An O atom (neighbours Zn at 2.07 Å (which has 4 O), In at 2.10 Å (5 O), In at 2.18 Å (5 O), In at 2.32 Å (4 O); 2.56 Å from the defect) at an O vacancy (charge +1; the missing O was bonded to 2 In, 1 Ga and 1 Zn; nearest metals Zn at 2.2 Å, In at 2.3 Å, In at 2.3 Å, Ga at 2.5 Å and Zn at 3.3 Å) in glassy InGaZnO4 was studied in DFT (r2SCAN) (remark: not checked against measurements; a learned potential made the glass; the structure isn't a minimum in HSE06; it may ionize in a larger cell; this form is never the stable one in HSE06), where its Fermi contact coupling A_iso of ¹⁷O equals -93.0 MHz, its smallest-magnitude principal value of the ¹⁷O hyperfine tensor equals -82.0 MHz, its ¹⁷O hyperfine coupling Ayy (intermediate-magnitude principal value) equals -83.0 MHz and its principal ¹⁷O hyperfine coupling constant of largest magnitude equals -113 MHz.